Computed values

Compound; Functional; Remark; Result
C on Se's site in free-standing monolayer PdSe2 (pentagonal); HSE06 hybrid DFT; "a hybrid suits the metal reservoir poorly; a lower bound, as the guest's own compounds aren't counted; not checked against measurements"; "E_f (q = 0), Se-rich, μ_C from graphite 3.52 eV; E_f (q = 0), Pd-rich, μ_C from graphite 2.87 eV"
substitutional Mn on the W site with an adjacent H adatom in freestanding single-layer 2H-WSe2; r2SCAN+rVV10; "the same atoms are lower as another defect; not checked against measurements"; formation energy when neutral (from α-Mn, H2 gas and bcc W) 1.89 eV
Ti_Mo defect in a free-standing 2H-MoS2 monolayer; HSE06 hybrid DFT; "a lower bound, as the guest's own compounds aren't counted; not checked against measurements"; "zero-charge defect formation energy, molybdenum-rich growth conditions, bulk hcp Ti as reference phase -0.01 eV; zero-charge defect formation energy, sulfur-rich growth conditions, bulk hcp Ti as reference phase -2.93 eV"
an adatom of Al on free-standing monolayer GaSe; r2SCAN+rVV10; not checked against measurements; uncharged-defect formation energy (μ_Al from bulk fcc Al) 2.91 eV
Cl on an outer site of N in free-standing monolayer MoSi2N4; HSE06 hybrid DFT; not checked against measurements; formation energy when neutral (from Cl2 gas and N2 gas) 3.74 eV
As_S defect in a free-standing 2H-WS2 monolayer; HSE06 hybrid DFT; "a lower bound, as the guest's own compounds aren't counted; not checked against measurements"; "neutral defect formation energy under W-rich conditions, with μ_As referenced to solid As 1.04 eV; neutral defect formation energy under S-rich conditions, with μ_As referenced to solid As 2.41 eV"
substitutional defect Sb_Sn in an unsupported 1T-SnS2 sheet one monolayer thick; rev-vdW-DF2; not checked against measurements; formation energy in the 0 charge state from solid Sb and α-Sn 1.04 eV
C_Te defect in a free-standing 2H-MoTe2 monolayer; rev-vdW-DF2; "a lower bound, as the guest's own compounds aren't counted; not checked against measurements"; "E_f (q = 0), Mo-rich, μ_C from graphite 2.06 eV; E_f (q = 0), Te-rich, μ_C from graphite 2.33 eV"
Ga on S's site in free-standing monolayer GaS; HSE06 hybrid DFT; not checked against measurements; "formation energy in the 0 charge state from solid Ga and α-S 3.90 eV; energy of formation when neutral, gallium-rich environment 2.35 eV; energy of formation when neutral, sulfur-rich environment 5.45 eV"
substitutional defect Mo_Hf in an unsupported 1T-HfS2 sheet one monolayer thick; HSE06 hybrid DFT; "a lower bound, as the guest's own compounds aren't counted; not checked against measurements"; "formation energy of the neutral defect under Hf-rich conditions, with μ_Mo referenced to bcc Mo 4.01 eV; formation energy of the neutral defect under S-rich conditions, with μ_Mo referenced to bcc Mo -1.31 eV"
C_Te defect in a free-standing 2H-WTe2 monolayer; HSE06 hybrid DFT; not checked against measurements; formation energy when neutral (from graphite and solid Te) 2.40 eV
Se on Ge's site in free-standing monolayer GeSe (puckered); r2SCAN+rVV10; "the same atoms are lower as another defect; not checked against measurements"; "formation energy when neutral (from solid Se and diamond-structure Ge) 1.18 eV; energy of formation when neutral, germanium-rich environment 1.35 eV; energy of formation when neutral, selenium-rich environment 1.02 eV"
monolayer puckered SnS (free-standing) containing Cl_S; rev-vdW-DF2; "depends on the cell's size; a carrier spreads over the cell; a lower bound, as the guest's own compounds aren't counted; not checked against measurements"; "E_f (q = 0, Sn-rich, μ_Cl from Cl2 gas) -0.63 eV; E_f (q = 0, S-rich, μ_Cl from Cl2 gas) 0.20 eV"
F on Se's site in free-standing monolayer WSSe (Janus 2H); rev-vdW-DF2; not checked against measurements; formation energy for charge state q = 0, with μ_Se from solid Se and the other species referenced to F2 gas -0.63 eV
Al adatom on freestanding monolayer 1T-ZrSe2; rev-vdW-DF2; "depends on the cell's size; not checked against measurements"; uncharged-defect formation energy (μ_Al from bulk fcc Al) 0.62 eV
substrate-free 1L h-BN with one adsorbed Sc atom; r2SCAN+rVV10; not checked against measurements; neutral defect formation energy (hcp scandium reference) 3.51 eV